Computed values

Q: What does LAK on r2SCAN geometries give for Zn2SnO4 (P4122):Cl_O 3.12%, 1.5×10²¹ cm⁻³ (q = 0 dopants repeated periodically, site bonded to 3 Zn and 1 Sn, r2SCAN lattice constants of the undoped host, site point group 1, spin-orbit omitted) (remark: not checked against measurements)?
A: The ε_F − ε_c is 1.343 eV.

Q: What does r2SCAN give for 7.6×10²⁰ cm⁻³ Se-doped SiC (polytype 3C, F-43m, C-site dopant fraction 1.56%) (periodically repeated neutral dopants, lattice constants fixed at the undoped r2SCAN values, no SOC) (remark: not checked against measurements)?
A: The Fermi level referenced to the CBM in the charged, jellium-compensated undoped cell with as many conduction electrons is 0.644 eV.

Task: estimate the TASK on r2SCAN geometries result for cubic ZnS (F-43m) doped with Br on 3.12% of the S sites (8.0×10²⁰ cm⁻³) (periodically repeated neutral dopants, lattice constants fixed at the undoped r2SCAN values, no SOC) (remark: not checked against measurements; the Fermi level is uncertain; the sampled k-points may miss some valleys).
Answer: ε_F − ε_c 0.851 eV

Task: estimate the TASK on r2SCAN geometries result for Zn2SnO4 (P4122):Al_Zn 12.5%, 3.1×10²¹ cm⁻³ (charge-neutral periodic doping, site bonded to 6 oxygen atoms, cell fixed to the undoped r2SCAN lattice, no spin-orbit interaction) (remark: not checked against measurements).
Answer: ε_F − ε_c 1.742 eV

Q: What does LAK on r2SCAN geometries give for Al-doped MgZnO2 (Pmc2₁) with 3.12% of the Mg sites replaced by Al (6.6×10²⁰ cm⁻³) (non-SOC calculation, ordered alloy host at its undoped r2SCAN lattice constants, periodic neutral impurity array) (remark: not checked against measurements)?
A: The ε_F − ε_c is 0.735 eV.

Q: What does LAK on r2SCAN geometries give for anatase TiO2 (I41/amd) with Ta on 6.25% of the Ti sites (1.8×10²¹ cm⁻³) (periodic array of neutral dopants, at the undoped r2SCAN lattice, no spin-orbit coupling) (remark: not checked against measurements)?
A: The Fermi level referenced to the CBM in the charged, jellium-compensated undoped cell with as many conduction electrons is 0.438 eV.

Task: estimate the r2SCAN result for InAlP2, P-4m2 phase, with 3.12% of P replaced by Se (6.8 × 10^20 cm^-3) (non-SOC calculation, ordered alloy host at its undoped r2SCAN lattice constants, periodic neutral impurity array) (remark: not checked against measurements).
Answer: Fermi energy measured from the bottom of the conduction band for rigid filling of the undoped host bands with as many electrons 0.264 eV and DOS at the Fermi level in the rigid-band approximation (undoped host, same electron density) 4.8e+21 per eV per cm³

Q: What does HSE06 on r2SCAN geometries give for Zn2SnO4 (P4122) with Al on 6.25% of the Zn sites (1.5×10²¹ cm⁻³) (periodic array of neutral dopants, site beside 6 O, at the undoped r2SCAN lattice, site symmetry 2, no spin-orbit coupling) (remark: not checked against measurements)?
A: The Fermi level referenced to the CBM in the charged, jellium-compensated undoped cell with as many conduction electrons is 1.439 eV.

Q: What does r2SCAN give for cubic ZnS (F-43m) with Br on 1.56% of the S sites (4.0×10²⁰ cm⁻³) (periodic array of neutral dopants, at the undoped r2SCAN lattice, no spin-orbit coupling) (remark: not checked against measurements)?
A: The ε_F − ε_c is 0.727 eV.

Task: estimate the HSE06 on r2SCAN geometries result for InAlP2, P-4m2 phase, with 3.12% of P replaced by S (6.8 × 10^20 cm^-3) (non-SOC calculation, ordered alloy host at its undoped r2SCAN lattice constants, periodic neutral impurity array) (remark: not checked against measurements; the sampled k-points may miss some valleys).
Answer: Fermi level referenced to the CBM in the charged, jellium-compensated undoped cell with as many conduction electrons 0.309 eV

Task: estimate the r2SCAN result for Cl_O-doped MgZnO2 (Pmc21) at 6.25% site fraction, 2.6×10²¹ Cl/cm³ (ordered alloy, periodic array of neutral dopants, site beside 2 Mg and 2 Zn, at the undoped r2SCAN lattice, site symmetry m, no spin-orbit coupling) (remark: not checked against measurements; another form is close in energy, and other methods may prefer it).
Answer: Fermi energy measured from the bottom of the conduction band for rigid filling of the undoped host bands with as many electrons 1.563 eV and DOS at the Fermi level in the rigid-band approximation (undoped host, same electron density) 3.4e+21 per eV per cm³

Q: What does r2SCAN give for Al_Mg-doped MgZnO2 (Pmc21) at 12.5% site fraction, 2.6×10²¹ Al/cm³ (non-SOC calculation, ordered alloy host at its undoped r2SCAN lattice constants, periodic neutral impurity array) (remark: not checked against measurements)?
A: The Fermi level referenced to the CBM in the charged, jellium-compensated undoped cell with as many conduction electrons is 1.576 eV.

Task: estimate the HSE06 on r2SCAN geometries result for InGaZnO4 (R3m) containing 1.4×10²¹ cm⁻³ of Ta_Zn defects (11.1% of Zn sites) (Ga and Zn on separate crystal planes, periodically arranged neutral dopants, cell fixed to the undoped r2SCAN one, site point group m, spin-orbit interaction omitted) (remark: not checked against measurements; another form is close in energy, and other methods may prefer it).
Answer: Fermi energy measured from the bottom of the conduction band for rigid filling of the undoped host bands with as many electrons 1.896 eV and DOS at the Fermi level in the rigid-band approximation (undoped host, same electron density) 3e+21 per eV per cm³

Task: estimate the r2SCAN result for α-Ga2O3 (R-3c) with Ge on 6.25% of the Ga sites (2.6×10²¹ cm⁻³) (periodic array of neutral dopants, at the undoped r2SCAN lattice, no spin-orbit coupling) (remark: not checked against measurements).
Answer: Fermi level referenced to the CBM in the charged, jellium-compensated undoped cell with as many conduction electrons 1.813 eV

Q: What does TASK on r2SCAN geometries give for anatase TiO2 (I41/amd) with Ta at 3.12% of the Ti positions and a dopant density of 9.1 × 10²⁰ /cm³ (periodically repeated neutral dopants, lattice constants fixed at the undoped r2SCAN values, no SOC) (remark: not checked against measurements)?
A: The Fermi level referenced to the CBM in the charged, jellium-compensated undoped cell with as many conduction electrons is 0.303 eV.